DFT results

Crystal & Space group & Case & Method & Linear expansion coefficient α at 300 K from MD with a DFT-corrected force field [×10⁻⁶ K⁻¹] \\
\hline
tetragonal TaVO$_{5}$ (tantalum vanadium oxide) & P4/n & temperature: 1200 & PET-MAD corrected by r²SCAN, by classical dynamics at 300 K & 0.7 \\
cubic perovskite KPaO$_{3}$ & - & temperature: 1200 & PET-MAD corrected by r²SCAN, by classical dynamics at 300 K & 6.3 \\
BeHPO4·5H2O & P1 & temperature: 800 & PET-MAD corrected by r²SCAN+rVV10, by classical dynamics at 300 K & 51.5 \\
TiSi5O12 & I-4 & temperature: 1200 & PET-MAD corrected by r²SCAN, by classical dynamics at 300 K & -8.6 \\